Calculations on a (001) surface slab of Al4MoTi (about 12 Å thick ({001} on the underlying tetragonal axes)) with LDA yield a net spin moment of 0.0 Bohr magnetons per atom. Calculations on Ta5Mo3 (P4/mmm) with r2SCAN+SOC yield an electronic density of states near the Fermi level (within about 0.2 eV) of 0.885 states/eV per atom. With rev-vdW-DF2, we obtain for a 2D sheet of Mo3Re2S10 (Cm) (1 layer) an E_vac − E_CBM of 4.4 eV. With EV93, we obtain for S substituting for Se (site 1 of 4) in Zn3Al2Se6 (R3) (1 in 24) a theoretical largest eigenvalue gap in the neighborhood of the Fermi level of 2.418 eV and a theoretical occupied-unoccupied gap of 2.418 eV. With PBEsol, we obtain for a Ba2Zn(110) slab (I4/mmm) (11.5 Å film) an E_surf of 0.4 J/m². Calculations on a substitutional Ni impurity at the Fe site in Fe2O4Y (P2/m) (1 in 8) with HSE06 (remark: doubtful: the cell's symmetry or starting geometry may have kept it from a lower structure) yield a theoretical largest eigenvalue gap in the neighborhood of the Fermi level of 0.568 eV, a theoretical occupied-unoccupied gap of 0.392 eV and a total magnetization of the cell of 4 μB. With PBEsol, we obtain for SrHgO2 (R-3m) an E_form of -1.8 eV atom⁻¹. Calculations on a substitutional Cd impurity at the In site (site 1 of 2) in ordered In0.25Ga0.375Al0.375P (Pm) (1 in 4) with LDA (remark: doubtful: it includes the strain energy of another functional's geometry) yield a ΔE_sub of 1.0 eV. Calculations on a PdRhY2(110) slab (Fm-3m) (9.7 Å film) with r2SCAN+SOC yield an electronic density of states near the Fermi level (within about 0.2 eV) of 0.553 states/eV per atom. With SevenNet-l3i5 (machine-learned potential), we obtain for Co2Ir2Ru (P-3m1) an elastic stiffness c44 of 81.66 GPa, a ν_VRH of 0.332, a longitudinal sound speed in the polycrystalline material of 5.093 km/s, a polycrystalline shear wave velocity of 2.555 km/s and a Debye temperature from elastic constants of 362.1 K. With LDA, we obtain for the (110) surface of Ta2WMn (Fm-3m) (11.1 Å film) a net spin moment of 0.2 Bohr magnetons per atom. Calculations on a Br3RbV(10-10) slab (P63/mmc) (19.0 Å film) with HSEsol yield an E_vac − E_CBM of 1.5 eV.